When Mn2Co5 (C2/m) is calculated with DFT (PBEsol), the magnetic moment is 1.10 μB/atom.